DFT (r2SCAN) gives diffusion of the pair of substitutional Cu and a vacancy on Al sites along the coincidence interface of Al3Sc(111) with Ti-terminated TiN(111) (matched at 1:4 surface cells, rotated by 0°, TiN strained by -3.4% and -3.4%) (remark: this method missed its lab check; an idealized interface) a migration activation energy E_a,m parallel to [10-1] of 1.17 eV, a migration activation energy E_a,m parallel to [-12-1] of 1.17 eV, a lowest-direction migration energy relative to bulk of 0.02 eV and a migration barrier in the easiest direction minus the bulk's, plus the segregation energy of 0.47 eV.
harmonic transition-state theory on rev-vdW-DF2 predicts that the surface reaction HCO_ads → CH_ads + O_ads on Ti5Si3(0001), Si/Ti termination (remark: this method missed its lab check on barriers; the program warned about an electronic state) has a log10 k_fwd (s⁻¹) at 200 °C of 9.2, a log10 k_fwd (s⁻¹) at 300 °C of 10.0 and a log10 k_fwd (s⁻¹) at 400 °C of 10.5.
r²SCAN+rVV10 predicts that a single Fe adatom at an A step (with a square microfacet) of Rh(111) (remark: this method missed its lab check on metal adatoms; the slab's magnetism may be an artefact) has an adsorption energy at the step foot, relative to the free atom (negative = bound) of -5.277 eV.
DFT (r2SCAN) predicts that an O atom (bonded to 2 In and 1 Ga at 1.86 to 2.16 Å) in a-In-Ga-O (cation ratio In:Ga = 3:1) (defect-free, quenched sample 7) (remark: such values missed their lab check; a learned potential made the glass) has a C_Q (e²qQ/h) of ¹⁷O of 4.54 MHz and an asymmetry parameter η of the electric field gradient tensor of 0.78.